Simulation summary

r²SCAN gives Be2ScSi2 (space group No. 139) an energy of formation of -0.24 eV/atom. r²SCANh gives BaLu2ZnO5 (space group Immm) an energy of formation of -3.12 eV/atom. r²SCANh predicts that CsPa2RbSe6 (space group No. 38) has an energy of formation of -1.68 eV/atom. r²SCAN+U gives Cr3F9K2 (space group No. 38) an energy of formation of -2.93 eV/atom. r²SCAN+U gives Cl5KMnRb (space group No. 129) an energy of formation of -1.80 eV/atom. r²SCAN+rVV10 gives Br9Cs3Mo2 (space group No. 160) an energy of formation of -1.40 eV/atom. r²SCAN gives Dy2MgSi2 (space group No. 127) an energy of formation of -0.79 eV/atom. GGA-PBE predicts that Ca2LiSi3 (space group No. 69) has an energy of formation of -0.44 eV/atom. r²SCAN gives CdF6Fe2 (space group No. 15) an energy of formation of -2.34 eV/atom. Measurements on V6O13 (C2/m) find a formation enthalpy of -2.41 eV/atom (298 K). r²SCAN predicts that V6O13 (space group Cm) has an energy of formation of -2.55 eV/atom. GGA-PBE gives μ-Co6Nb7 an energy of formation of -0.20 eV/atom. HSE predicts that CuMnO3 (space group P-1) has an energy of formation of -1.26 eV/atom. r²SCAN+rVV10 predicts that Fe2S3 (space group No. 36) has an energy of formation of -0.44 eV/atom. r²SCAN gives Co4FeTh (space group No. 187) an energy of formation of -0.05 eV/atom. r²SCAN+U predicts that Ag2Fe3O2F7 (space group Ima2) has an energy of formation of -1.99 eV/atom. GGA-PBE gives Al2PdPt3Sc2 (space group No. 224) an energy of formation of -1.08 eV/atom. GGA-PBE predicts that NaNi2O6Sb (space group No. 146) has an energy of formation of -1.07 eV/atom. HSE predicts that LiMnO4P (space group No. 33) has an energy of formation of -2.39 eV/atom. r²SCAN predicts that double perovskite NiO6Sr2U has an energy of formation of -2.94 eV/atom. GGA-PBE predicts that AlLiS4Zn2 (space group No. 31) has an energy of formation of -1.05 eV/atom. GGA-PBE predicts that B2Ge5O7Te6 (space group No. 1) has an energy of formation of -1.04 eV/atom. r²SCAN+rVV10 predicts that Cl6Cu3Mo (space group No. 157) has an energy of formation of -0.81 eV/atom. r²SCAN gives Ba3CdN (space group No. 194) an energy of formation of -0.50 eV/atom. HSE predicts that AlLiS2 (space group No. 166) has an energy of formation of -1.36 eV/atom. r²SCAN gives TaNi2 (space group Fd-3m) (no spin) an energy of formation of -0.22 eV/atom. r²SCAN gives Ag5Se3Tl (space group No. 125) an energy of formation of -0.19 eV/atom. r²SCAN gives AsCaEu (space group No. 139) an energy of formation of -1.16 eV/atom. r²SCAN predicts that FeNaSe2 (space group No. 15) has an energy of formation of -0.79 eV/atom. r²SCANh gives BaMg3S4 (space group No. 121) an energy of formation of -1.77 eV/atom. r²SCAN gives BaSnF6 (space group R-3) an energy of formation of -3.37 eV/atom. r²SCAN predicts that MgAl2GeO6 (space group R3) has an energy of formation of -2.79 eV/atom. GGA-PBE predicts that Ga3IrLi (space group No. 166) has an energy of formation of -0.30 eV/atom.